Simulation summary

Crystal, Case, Method, Remark, Result
exchange reaction WF6(g) + GeH4(g) → WHF5(g) + GeH3F(g), -, r²SCAN-D4//ωB97X-D3(BJ), not checked against measurements, 298 K reaction enthalpy 132.8 kJ mol⁻¹
the gas-phase protolysis TaI5 + PH3 → Ta(PH2)I4 + HI, -, ωB97M-V//ωB97X-D3(BJ), this method missed its lab check on transition metals' reaction enthalpies, 298 K reaction enthalpy 63.2 kJ mol⁻¹; Gibbs free energy of the products relative to the reactants at 100 °C and 1 bar 60.7 kJ mol⁻¹; Gibbs free energy of the products relative to the reactants at 200 °C and 1 bar 59.4 kJ mol⁻¹; Gibbs free energy of the products relative to the reactants at 300 °C and 1 bar 58.0 kJ mol⁻¹; Gibbs free energy of the products relative to the reactants at 400 °C and 1 bar 56.3 kJ mol⁻¹
exchange reaction Sc(CH3)Br2(g) + Al(CH3)3(g) → Sc(CH3)2Br(g) + Al(CH3)2Br(g), -, r²SCAN-D4//ωB97X-D3(BJ), not checked against measurements, 298 K reaction enthalpy 60.4 kJ mol⁻¹
formation of RhHBrCl(CO) from RhCl(CO) and HBr by gas-phase oxidative addition, -, r²SCAN-D4//ωB97X-D3(BJ), the same calculation in ωB97M-V missed its lab check on transition metals' reaction enthalpies, 298 K reaction enthalpy -152.4 kJ mol⁻¹
exchange reaction Si(OCH3)4(g) + AlCl3(g) → SiCl(OCH3)3(g) + Al(CH3O)Cl2(g), -, ωB97M-V//ωB97X-D3(BJ), not checked against measurements, 298 K reaction enthalpy 25.3 kJ mol⁻¹; Gibbs free energy of the products relative to the reactants at 100 °C and 1 bar 18.6 kJ mol⁻¹; Gibbs free energy of the products relative to the reactants at 200 °C and 1 bar 16.6 kJ mol⁻¹; Gibbs free energy of the products relative to the reactants at 300 °C and 1 bar 14.5 kJ mol⁻¹; Gibbs free energy of the products relative to the reactants at 400 °C and 1 bar 12.4 kJ mol⁻¹
"gas-phase protonolysis of CpTa(CO)4 by HI, giving TaI(CO)4 and CpH", -, ωB97M-V//ωB97X-D3(BJ), this method missed its lab check on transition metals' reaction enthalpies, 298 K reaction enthalpy 98.5 kJ mol⁻¹; Gibbs free energy of the products relative to the reactants at 100 °C and 1 bar 90.3 kJ mol⁻¹; Gibbs free energy of the products relative to the reactants at 200 °C and 1 bar 88.0 kJ mol⁻¹; Gibbs free energy of the products relative to the reactants at 300 °C and 1 bar 85.9 kJ mol⁻¹; Gibbs free energy of the products relative to the reactants at 400 °C and 1 bar 83.8 kJ mol⁻¹
the gas-phase protolysis Ni(tmeda)Cl2 + H2O2 → Ni(tmeda)(OOH)Cl + HCl, tmeda: tetramethylethylenediamine, PBE0-D3(BJ)//ωB97X-D3(BJ), the same calculation in ωB97M-V missed its lab check on transition metals' reaction enthalpies, 298 K reaction enthalpy 79.4 kJ mol⁻¹
gas-phase ligand exchange Ni(CH2CHCH2)Cp + In(CH3)3 → Ni(CH3)Cp + In(CH2CHCH2)(CH3)2, -, ωB97M-V//ωB97X-D3(BJ), not checked against measurements, 298 K reaction enthalpy 102.9 kJ mol⁻¹; Gibbs free energy of the products relative to the reactants at 100 °C and 1 bar 87.1 kJ mol⁻¹; Gibbs free energy of the products relative to the reactants at 200 °C and 1 bar 83.4 kJ mol⁻¹; Gibbs free energy of the products relative to the reactants at 300 °C and 1 bar 79.7 kJ mol⁻¹; Gibbs free energy of the products relative to the reactants at 400 °C and 1 bar 76.1 kJ mol⁻¹
gas-phase ligand transfer SiH[N(CH3)2]3 + AlCl3 → SiCl[N(CH3)2]3 + AlHCl2, -, r²SCAN-D4//ωB97X-D3(BJ), not checked against measurements, 298 K reaction enthalpy 28.9 kJ mol⁻¹
the gas-phase oxidative addition Rh(EtCp)(CO) + CH3OH → RhH(CH3O)(EtCp)(CO), -, PW6B95-D3(BJ)//ωB97X-D3(BJ), the same calculation in ωB97M-V missed its lab check on transition metals' reaction enthalpies, 298 K reaction enthalpy -51.1 kJ mol⁻¹
the gas-phase ligand exchange BBr3 + GeH4 → BHBr2 + GeH3Br, -, r²SCAN-D4//ωB97X-D3(BJ), not checked against measurements, 298 K reaction enthalpy -7.5 kJ mol⁻¹
gas-phase protolysis Ru(Me-amd)2(CO)2 + HCOOH → Ru(Me-amd)(HCOO)(CO)2 + HMe-amd, "HMe-amd: N,N'-dimethylacetamidine, Me-amd: N,N'-dimethylacetamidinate", ωB97M-V//ωB97X-D3(BJ), this method missed its lab check on transition metals' reaction enthalpies, 298 K reaction enthalpy 1.0 kJ mol⁻¹; Gibbs free energy of the products relative to the reactants at 100 °C and 1 bar -4.9 kJ mol⁻¹; Gibbs free energy of the products relative to the reactants at 200 °C and 1 bar -8.1 kJ mol⁻¹; Gibbs free energy of the products relative to the reactants at 300 °C and 1 bar -11.7 kJ mol⁻¹; Gibbs free energy of the products relative to the reactants at 400 °C and 1 bar -15.4 kJ mol⁻¹
protolytic elimination of CH4 from Ga(CH3)(OH)2 + H2O to form Ga(OH)3 in the gas phase, -, PBE0-D3(BJ)//ωB97X-D3(BJ), -, 298 K reaction enthalpy -52.8 kJ mol⁻¹
the gas-phase protolysis PtCl2(CO)2 + HBr → PtBrCl(CO)2 + HCl, -, r²SCAN-D4//ωB97X-D3(BJ), the same calculation in ωB97M-V missed its lab check on transition metals' reaction enthalpies, 298 K reaction enthalpy -18.6 kJ mol⁻¹
vapor-phase NH3 addition to CrO2Cl2 producing Cr(NH2O)(OH)Cl2, -, PBE0-D3(BJ)//ωB97X-D3(BJ), not checked against measurements, 298 K reaction enthalpy -90.3 kJ mol⁻¹
the gas-phase oxidative addition IrH(CO)3 + CH4 → IrH2(CH3)(CO)3, -, r²SCAN-D4//ωB97X-D3(BJ), the same calculation in ωB97M-V missed its lab check on transition metals' reaction enthalpies, 298 K reaction enthalpy 2.5 kJ mol⁻¹
protolytic elimination of CH3OH from Si(OCH3)4 + CH3SH to form Si(OCH3)3(SCH3) in the gas phase, -, PBE0-D3(BJ)//ωB97X-D3(BJ), -, 298 K reaction enthalpy 48.0 kJ mol⁻¹
insertion InF3(g) + GeH2(g) → In(GeH2F)F2(g), -, r²SCAN-D4//ωB97X-D3(BJ), -, 298 K reaction enthalpy -257.6 kJ mol⁻¹
the gas-phase silylation Ni(tmeda)Cl2 + SiHCl3 → Ni(SiCl3)(tmeda)Cl + HCl, tmeda: tetramethylethylenediamine, ωB97M-V//ωB97X-D3(BJ), not checked against measurements; a ground state's spin is unsure, 298 K reaction enthalpy 91.0 kJ mol⁻¹; Gibbs free energy of the products relative to the reactants at 100 °C and 1 bar 101.2 kJ mol⁻¹; Gibbs free energy of the products relative to the reactants at 200 °C and 1 bar 104.9 kJ mol⁻¹; Gibbs free energy of the products relative to the reactants at 300 °C and 1 bar 108.6 kJ mol⁻¹; Gibbs free energy of the products relative to the reactants at 400 °C and 1 bar 112.4 kJ mol⁻¹
exchange reaction InHCl2(g) + AlH3(g) → InH2Cl(g) + AlH2Cl(g), -, CCSD(T)//ωB97X-D3(BJ), not checked against measurements, 298 K reaction enthalpy -54.2 kJ mol⁻¹
the gas-phase addition Nb((CH3)3CN)(N(CH3)2)3 + CH3OH → Nb((CH3)3CNH)(N(CH3)2)3(CH3O), -, r²SCAN-D4//ωB97X-D3(BJ), not checked against measurements, 298 K reaction enthalpy -86.2 kJ mol⁻¹
protolytic elimination of HBr from MoBr4 + H2O2 to form Mo(OOH)Br3 in the gas phase, -, ωB97M-V//ωB97X-D3(BJ), this method missed its lab check on transition metals' reaction enthalpies, 298 K reaction enthalpy -0.7 kJ mol⁻¹; Gibbs free energy of the products relative to the reactants at 100 °C and 1 bar -0.7 kJ mol⁻¹; Gibbs free energy of the products relative to the reactants at 200 °C and 1 bar -1.3 kJ mol⁻¹; Gibbs free energy of the products relative to the reactants at 300 °C and 1 bar -2.2 kJ mol⁻¹; Gibbs free energy of the products relative to the reactants at 400 °C and 1 bar -3.3 kJ mol⁻¹
exchange reaction Si(CH3)4(g) + GeH4(g) → SiH(CH3)3(g) + GeH3CH3(g), -, PBE0-D3(BJ)//ωB97X-D3(BJ), not checked against measurements, 298 K reaction enthalpy 18.8 kJ mol⁻¹
the gas-phase protolysis InCp + HI → InI + CpH, -, PBE0-D3(BJ)//ωB97X-D3(BJ), -, 298 K reaction enthalpy -48.6 kJ mol⁻¹